compound  symmetry  case  theory  remark  result
diamond cubic Si  Fd-3m  B on Si's site next to Ga on Si's site, charge -1, spin 1/2, about C3v symmetry, nucleus: Si with 4 Si at 2.36 Å, 6.47 Å from the atom with the most spin, mean of 3 alike  HSE06  probably depends on the cell's size  integrated spin magnetization in the atom's Voronoi volume 0.010 electrons; p-orbital spin population in the atom's PAW sphere 0.005 electrons
baddeleyite-type HfO₂  -  C-for-O substitution adjacent to a N-for-O substitution (C_{O}–N_{O}), charge 0, spin 1/2, on the O site with 4 Hf at a mean 2.20 Å and the O site with 3 Hf at a mean 2.08 Å, about C1 symmetry, nucleus: Hf with 5 O at 2.02 to 2.40 Å, 1 N at 2.09 Å and 1 C at 2.17 Å, 2.17 Å from the atom with the most spin  HSE06  this charge is never the stable one  integrated spin magnetization in the atom's Voronoi volume 0.006 electrons; atomic d spin population ρd (PAW sphere) 0.002 electrons
4H-SiC  P63mc  vacancy of Si, 4H polytype, charge -1, spin 3/2, on the hexagonal site of Si, about C3v symmetry, nucleus: Si with 4 C at 1.88 to 1.89 Å, 4.74 Å from the atom with the most spin, mean of 3 alike  PBEsol on HSE06 geometries  -  integrated spin magnetization in the atom's Voronoi volume -0.001 electrons
α-quartz SiO₂  P3₂21  Al-for-Si substitution adjacent to a B-for-Si substitution (Al_{Si}–B_{Si}), charge -1, spin 1/2, about C1 symmetry, nucleus: Si with 4 O at 1.59 to 1.63 Å, 3.24 Å from the atom with the most spin  r2SCAN on HSE06 geometries  HSE06, which gave the structure, may spread the hole too far  integrated spin magnetization in the atom's Voronoi volume -0.001 electrons